DFT results

[SevenNet-l3i5 (machine-learned potential)] WC-type WN, +0.8% biaxial strain in the (0001) plane: total energy per atom referenced to zero strain = 2.484 meV/atom, half-trace of the in-plane stress tensor (compression negative) = 4.716 GPa
[rev-vdW-DF2] WMo3Se4Te4 (No. 6), +2.25% biaxial strain in the (001) plane (remark: doubtful): total energy per atom referenced to zero strain = 12.03 meV/atom
[PBEsol] Rb2K3Cl5 (No. 12), +2% biaxial strain in the (001) plane, other dimensions held: total energy per atom referenced to zero strain = 1.701 meV/atom, half-trace of the in-plane stress tensor (compression negative) = 0.882 GPa
[PET-OMAD-S+D3(BJ) (machine-learned potential)] ZnCdSSe (No. 6), +2% uniaxial strain along [010]: total energy per atom referenced to zero strain = 1.702 meV/atom, uniaxial stress (+ tensile, − compressive) = 1.206 GPa